First-principles data

According to r²SCAN-D4/SMD//B3LYP-D4, the bond-cleaving attack of water, assisted by ethylenediamine (en), on the Si–N bond of the Si3N4 cluster model Si(OH)3-NHSiH3 in the aqueous phase (3 further explicit waters, etchant at 1 mol/L, associative path) (remark: this method missed its lab check) has a relative Gibbs energy of the post-reaction complex (25 °C, separated reactants as zero) of -23.4 kJ mol⁻¹.

At the ωB97M-V/C-PCM//B3LYP-D4 level, OH⁻-mediated Si–N bond breaking in the Si(OH)3-NHSi(OH)3 cluster model of silicon nitride in water (3 further explicit waters, etchant at 1 mol/L, associative path) (remark: this method missed its lab check) shows a relative Gibbs energy of the post-reaction complex (25 °C, separated reactants as zero) of -68.7 kJ mol⁻¹.

At the ωB97M-V/SMD//B3LYP-D4 level, the silicon nitride wet-etch step in which aqueous H3O⁺ breaks the Si-N bond of the model cluster Si(NH2)2(OH)-NHSiH3 by acid hydrolysis (no further explicit waters, etchant at 1 mol/L, associative path) (remark: this method missed its lab check; with so few waters the separated reactants lie too high, so the etchant seems too reactive) shows a relative Gibbs energy of the post-reaction complex (25 °C, separated reactants as zero) of -109.5 kJ mol⁻¹.

At the ωB97M-V/C-PCM//B3LYP-D4 level, H3PO4-mediated Si–N bond cleavage in the Si(NH2)2F-NHSiH3 cluster model of SiN_x in water (no further explicit waters, etchant at 1 mol/L, associative path) (remark: this method missed its lab check) shows a relative Gibbs energy of the post-reaction complex (25 °C, separated reactants as zero) of -45.7 kJ mol⁻¹.

At the ωB97M-V/SMD//B3LYP-D4 level, the aqueous cleavage of the Si-O bond of Si(OSiH3)2(OH)-OSiH3 (a cluster model of SiO2) by HF2⁻ (3 further explicit waters, etchant at 1 mol/L, associative path) (remark: this method missed its lab check) shows a relative Gibbs energy of the post-reaction complex (25 °C, separated reactants as zero) of 22.6 kJ mol⁻¹.

At the ωB97M-V/SMD//B3LYP-D4 level, Ti–O bond cleavage by F⁻ in the titanium silicate cluster model Ti(OH)3-OSi(OH)3 in aqueous solution (3 further explicit waters, etchant at 1 mol/L, a path on which the metal first binds the new group) (remark: this method missed its lab check; includes the metal's uptake of water; the metal may hold too few waters; forms with a further bridge, which can be much lower, were left out) shows a relative Gibbs energy of the post-reaction complex (25 °C, separated reactants as zero) of -0.1 kJ mol⁻¹.

According to r²SCAN-D4/SMD//B3LYP-D4, Ge(SiH3)(OH)2-H + OH⁻ (aqueous Ge-H cleavage, SiGe cluster model) (3 further explicit waters, etchant at 1 mol/L, associative path) (remark: this method missed its lab check) has a relative Gibbs energy of the post-reaction complex (25 °C, separated reactants as zero) of -22.6 kJ mol⁻¹.

According to ωB97M-V/SMD//B3LYP-D4, the H2PO4⁻-assisted Si–O hydrolysis step in the aqueous etching of SiO2 (modeled by the Si(OH)2F-OSi(OH)3 cluster) (3 further explicit waters, etchant at 1 mol/L, associative path) (remark: this method missed its lab check) has a relative Gibbs energy of the post-reaction complex (25 °C, separated reactants as zero) of 0.7 kJ mol⁻¹.

According to PBE0-D3(BJ)/SMD//B3LYP-D4, the silicon nitride wet-etch step in which aqueous H3O⁺ breaks the Si-N bond of the model cluster Si(NHSiH3)2(NH2)-NH2 by acid hydrolysis (3 further explicit waters, etchant at 1 mol/L, associative path) (remark: this method missed its lab check) has a relative Gibbs energy of the post-reaction complex (25 °C, separated reactants as zero) of -90.9 kJ mol⁻¹.

At the r²SCAN-D4/SMD//B3LYP-D4 level, the aqueous cleavage of the Si-Si bond of Si(SiH3)(CH3)(OH)-SiH3 (a cluster model of silicon with carbon) by HF2⁻ (3 further explicit waters, etchant at 1 mol/L, associative path) (remark: this method missed its lab check) shows a relative Gibbs energy of the post-reaction complex (25 °C, separated reactants as zero) of -93.7 kJ mol⁻¹.

According to r²SCAN-D4/SMD//B3LYP-D4, the aqueous cleavage of the Ge-Ge bond of GeH2(OH)-GeH3 (a cluster model of germanium) by F⁻ (3 further explicit waters, etchant at 1 mol/L, associative path) (remark: this method missed its lab check) has a relative Gibbs energy of the post-reaction complex (25 °C, separated reactants as zero) of 37.7 kJ mol⁻¹.

At the ωB97M-V/SMD//B3LYP-D4 level, Ge–Si bond cleavage in Ge(SiH3)(OH)2-SiH3 (a cluster model of SiGe) by F⁻ in aqueous solution (3 further explicit waters, etchant at 1 mol/L, associative path) (remark: this method missed its lab check) shows a relative Gibbs energy of the post-reaction complex (25 °C, separated reactants as zero) of 1.7 kJ mol⁻¹.